First-principles data

Calculations on the reaction Ga-O + HF → Ga-F + H-O of one molecule with one Ga-O bond in amorphous-phase Ga2O3 (product state at one 1.84 Å bond chosen for a low-energy transition state, attacked Ga bonded to 4 O, leaving O bonded to 3 Ga at 94° and 118° to that bond) with r²SCAN+rVV10 (remark: a learned potential made the glass; other bonds change too; the attacked bond doesn't fully break) yield a distance from the attacked Ga to the leaving O of 1.95 Å, a distance from the attacked Ga to the molecule's F of 1.85 Å, a distance from the molecule's F to the transferred H of 2.49 Å and a distance from the leaving O to the transferred H of 0.99 Å.